First-principles data

According to r2SCAN on HSE06 geometries, a F$_{O}$-F$_{O}$ pair in α-Al$_{2}$O$_{3}$ (R-3c) (charge -1, spin 1/2, about C1 symmetry, nucleus: Al with 1 F at 1.89 Å and 2 O at 1.89 to 1.93 Å, with the most spin) (remark: this charge is never the stable one; the isotropic part lacks core polarization) has an isotropic ²⁷Al hyperfine coupling a of 34.0 MHz and an axial ²⁷Al hyperfine coupling b (A∥ = a + 2b) of 34.0 MHz.